DFT results

triclinic LaBN2 (space group P-1, triclinic), start: r²SCAN / GW (G0W0@r2SCAN) / theoretical band gap 3.6 eV
Tb2MgS4 (space group Fd-3m) / DFT-r2SCAN (remark: 4f levels left out) / theoretical band gap 2.2 eV